Calculated properties

DFT-PBEsol run on TlHF₂, film with its surfaces parallel to the (100) planes, with a thickness of about 9 Å, orientation given in the ordered crystal's own axes finished: unit-cell edge length a = 5.856 Å, lattice parameter b = 7.066 Å, out-of-plane distance between the outermost atoms = 7.027 Å
DFT-r2SCAN run on AuPd₂RhBa₆ [R3, rhombohedral], Zn replacing Rh, 1 in every 4 substituted finished: unit-cell edge length a = 7.993 Å, c = 21.51 Å, average nearest-neighbor distance at the 7-coordinate dopant site = 3.252 Å, relative change in mean atomic volume = 1.409 %
DFT-r2SCAN run on Y2VAsO8 [I-4m2] finished: unit-cell edge length a = 7.101 Å, c = 6.307 Å
DFT-r2SCAN run on Cu₂ZnGeSe₄ (CZGSe) [Fmm2, orthorhombic] finished: unit-cell edge length a = 7.890 Å, lattice parameter b = 7.899 Å, c = 11.19 Å, calculated density = 5.535 g cm⁻³, mean nearest-neighbour distance = 2.406 Å, mean Ge–neighbor distance (4 nearest neighbors) = 2.412 Å; vs expt.: Cu2ZnGeSe4 (tetragonal stannite, I-42m): density = 5.54 g/cm³ (calculated from X-ray cell)
DFT-r2SCAN run on Hg₃Cd₄Te₇ [Cm, monoclinic], Cl replacing Te (site 1 of 7), 1 in every 21 substituted finished: unit-cell edge length a = 8.072 Å, lattice parameter b = 4.671 Å, c = 26.57 Å, relative change in mean atomic volume = 0.714 %
DFT-PBEsol run on SnZnKCs [P2₁/m, monoclinic], Ba replacing Cs, 1 in every 8 substituted finished: unit-cell edge length a = 6.446 Å, lattice parameter b = 6.213 Å, c = 7.654 Å, average nearest-neighbor distance at the 14-coordinate dopant site = 3.925 Å, relative change in mean atomic volume = -2.654 %
DFT-HSE06 run on Li3MnO4 [Pmn21], F substituting for O (site 1 of 3), 6.25% F finished: unit-cell edge length a = 6.245 Å, lattice parameter b = 5.422 Å, c = 4.938 Å, mean nearest-neighbor distance dNN of the dopant site = 1.904 Å, relative change in mean atomic volume = 0.844 %
DFT-PBEsol run on AgAuHf, film with its surfaces parallel to the (110) planes, ≈8-Å-thick layer finished: unit-cell edge length a = 4.968 Å, lattice parameter b = 8.718 Å, mean nearest-neighbour distance = 2.858 Å, out-of-plane distance between the outermost atoms = 5.000 Å
DFT-r2SCAN run on Fe7CoB4 [Amm2], Mn substituting for Fe (site 2 of 5), 1 in 21 finished: unit-cell edge length a = 7.194 Å, lattice parameter b = 4.220 Å, c = 7.203 Å, average nearest-neighbor distance at the 15-coordinate dopant site = 2.503 Å, relative change in mean atomic volume = 0.442 %
DFT-r2SCAN run on Hf2TiN3 [P21/m] finished: unit-cell edge length a = 5.444 Å, lattice parameter b = 3.149 Å, c = 7.683 Å
DFT-r2SCAN run on Bi₂MgBa₂ [Cmc2₁, orthorhombic], Sn replacing Bi (8-fold site), 1 in every 12 substituted finished: unit-cell edge length a = 4.982 Å, lattice parameter b = 18.79 Å, c = 8.675 Å, average nearest-neighbor distance at the 8-coordinate dopant site = 3.464 Å, relative change in mean atomic volume = -0.005 %
r²SCAN+D3(BJ) run on NbMo3S4Se4 [P-6m2] finished: unit-cell edge length a = 3.271 Å, c = 25.18 Å